Calculated properties

K3Cl2I (space group P-3m1), (11-20) surface, 4.6 Å film by MACE-MPA-0+D3(BJ) (machine-learned potential) → γ_surf 0.4 J/m²
Al2InScN4 (space group #12), (010) facet, 4.6 Å thick layer by PET-OMat-S (machine-learned potential) → γ_surf 2.3 J/m²
GaPd2Sc2 (space group #71), (100) facet, 6.4 Å thick layer by r2SCAN → γ_surf 1.6 J/m²
YLaO2 (space group #166), (11-20) facet, 13.4 Å thick layer by MACE-MPA-0 (machine-learned potential) → γ_surf 0.7 J/m²
Sc4PS4 (space group #87), (110) facet, 11.5 Å thick layer by HSEsol (remark: doubtful: it includes the strain energy of another functional's geometry) → γ_surf 1.2 J/m²
Cu4Ag2Ni (space group #107), (100) facet, 5.5 Å thick layer by PBEsol (remark: doubtful: the cells may differ in a second way, such as a distortion that only some of them made, so their differences needn't come from the stated change) → γ_surf 1.7 J/m²
WCaO4 (space group #13), (010) facet, 17.3 Å thick layer by MACE-MPA-0 (machine-learned potential) → γ_surf 0.5 J/m²
In4CuNi (space group #123), (101) facet, 14.3 Å thick layer by OFR2 (remark: doubtful: it includes the strain energy of another functional's geometry) → γ_surf 0.9 J/m²
ZrBaO3 (space group #167), (11-20) facet, 5.9 Å thick layer by HSE06 → γ_surf 1.0 J/m²
Rb2PBr5 (space group #107), (100) facet, 11.6 Å thick layer by mBEEF (remark: doubtful: it includes the strain energy of another functional's geometry) → γ_surf 0.1 J/m²
TaSiC2 (space group #8), (010) facet, 8.1 Å thick layer by HSE06 (remark: doubtful: it includes the strain energy of another functional's geometry) → γ_surf 2.0 J/m²
IrCuS2 (space group #12), (100) facet, 17.5 Å thick layer by HSE06 → γ_surf 0.8 J/m²
Cd2SSe (space group #156), (11-20) facet, 8.4 Å thick layer by PET-OMAD-S (machine-learned potential) → γ_surf 0.3 J/m²
AgAsO3 (space group #148), (11-20) facet, 9.8 Å thick layer by r2SCAN (remark: doubtful: it includes the strain energy of another functional's geometry) → γ_surf 0.6 J/m²
AlTa (space group #194), (11-20) facet, 8.7 Å thick layer by HISS (remark: doubtful: it includes the strain energy of another functional's geometry) → γ_surf 2.5 J/m²
Pt2CoFe (space group #139), (100) facet, 5.7 Å thick layer by PBEsol → γ_surf 2.6 J/m²
NiZrSi (space group #44), (100) facet, 3.9 Å thick layer by r2SCAN → γ_surf 2.3 J/m²
HfZrC (space group P3m1), (11-20) surface, 8.2 Å film by HSE06 (remark: doubtful: it includes the strain energy of another functional's geometry) → γ_surf 2.5 J/m²
AuAsTe (space group #8), (010) facet, 4.0 Å thick layer by PET-OMAD-S (machine-learned potential) → γ_surf 0.4 J/m²
BaAg2HfSe4 (space group I222), (010) surface, 11.4 Å film by r2SCAN → γ_surf 0.2 J/m²
CoRuTiGe (space group #216), (110) facet, 6.3 Å thick layer by PET-OMat-S (machine-learned potential) → γ_surf 1.7 J/m²
Pd8Cu2In (space group C2/m), (100) surface, 19.8 Å film by r2SCAN+SOC (remark: doubtful: it includes the strain energy of another functional's geometry) → γ_surf 1.8 J/m²
FeTi3N (space group #63), (110) facet, 8.6 Å thick layer by optPBE-vdW (remark: doubtful: it includes the strain energy of another functional's geometry) → γ_surf 2.4 J/m²
SnAu3Sb2 (space group #139), (100) facet, 4.0 Å thick layer by vdW-DF2 (remark: doubtful: it includes the strain energy of another functional's geometry) → γ_surf 0.4 J/m²
Rh2B (space group #58), (001) facet, 9.4 Å thick layer by HSE06 (remark: doubtful: it includes the strain energy of another functional's geometry) → γ_surf 2.7 J/m²
NiCoAs (space group #216), (110) facet, 5.7 Å thick layer by PET-OMat-S (machine-learned potential) → γ_surf 1.4 J/m²
Ga3Ni4Mg (space group #166), (10-10) facet, 4.7 Å thick layer by LDA (remark: doubtful: it includes the strain energy of another functional's geometry) → γ_surf 1.5 J/m²
TiRhCoZn (space group F-43m), (110) surface, 10.4 Å film by HISS (remark: doubtful: it includes the strain energy of another functional's geometry) → γ_surf 2.6 J/m²
InNbHf (space group #107), (110) facet, 22.6 Å thick layer by HSE06 (remark: doubtful: it includes the strain energy of another functional's geometry) → γ_surf 1.9 J/m²
Fe5Ni7 (space group C2/m), (100) surface, 15.8 Å film by MACE-MPA-0 (machine-learned potential) → γ_surf 2.6 J/m²
HfAu2Al (space group P63/mmc), (10-10) surface, 11.4 Å film by BEEF-vdW (remark: doubtful: it includes the strain energy of another functional's geometry) → γ_surf 1.6 J/m²
Mo6Ta (space group #148), (11-20) facet, 17.6 Å thick layer by HSE06 (remark: doubtful: it includes the strain energy of another functional's geometry) → γ_surf 3.5 J/m²